With r²SCAN+rVV10, we obtain for a C atom (in C6H16NSi; bonded to 2 H, N and C; one of 2 alike) of the adsorbed product of the step O-H* + SiMe3(NEt2) → O-SiMe2(NEt2)* + CH4 on a-SiO₂ with OH coverage of 4.1 nm⁻² (at a coverage of 0.69/nm²) (remark: one small patch, and a learned potential made the glass; the surface is metastable, as it has a lower form; the product may have lower forms) a shortest C–H bond length of 1.09 Å, a longest C–H bond length of 1.10 Å, a C–N bond length of 1.48 Å, an interatomic distance between bonded C atoms of 1.52 Å and a height along the surface normal, measured from the adsorbate-free slab's topmost heavy atom of -0.7 Å.